Calculated properties

## Cu2ZnTiS4 (#82)
r2SCAN results
energy relative to the I-42m phase: -1.23 meV/atom